According to hybrid DFT (HSE06), a Mo-for-Si substitution in zircon-type ZrSiO₄ has a highest stable charge of 2 e.
According to r²SCAN on r²SCAN+rVV10 geometries, a Cl atom (in Cl3Ti; bonded to Ti) of the adsorbed product of the step O-H* + TiCl4 → O-TiCl3* + HCl on ZrO₂(1̄11) (monoclinic, hydroxylated, bridging OH at 4.5 nm⁻²) (surface coverage 0.75 nm⁻²) (remark: the product may have lower forms) has a Bader charge of Cl (ground state) of -0.59 e, a Bader charge of Cl (with the core hole, counting its charge) of 0.09 e and an adsorbate's gain of Bader electrons with the core hole (which overstates the charge transfer) of 0.29.
According to RPBE ΔSCF on r²SCAN+rVV10 geometries, a surface Mo atom (bonded to 2 O and 10 Mo, and to F of the adsorbate; 1.1 Å below the adsorbate-free surface's top heavy atom) beside reacted ClF3 (split into Cl (on Mo) and 3 × F (on Mo)) on p(2×1)-O/Mo(110) (0.5 ML, threefold hollow) (surface coverage 0.89 nm⁻²) (remark: its lab check passed, but had no case like this; other products may be lower) has a core-level Mo 3d5/2 binding energy (from the Fermi level, calibrated to one measured line) of 228.38 eV and a core-level Mo 3d5/2 binding-energy shift (relative to the substrate's own line) of 0.48 eV.
According to r²SCAN on r²SCAN+rVV10 geometries, a free-standing (-111) film of 6 cation layers cut from monoclinic (P21/c) Hf0.5Zr0.5O2 (Hf and Zr in alternate planes, with 2 H2O taken up on each face, doped with 2 N for O and 1 O vacancy per 44 Å² cell, dopants in the outermost cation layer at the face with the higher vacuum level before doping) (remark: not checked against measurements) has a solution energy (taking up NH3 and giving off H2O) of 1.196 eV per N.